Simulation summary

stibnite Sb2S3, substitutional Mg impurity at the Sb site, 4c Wyckoff site, 6 S neighbors, mean distance 2.84 Å
functional: r²SCAN+rVV10
magnesium Bader net charge at a total defect charge of +1: 1.69 e
magnesium Bader net charge at a total defect charge of -1: 1.69 e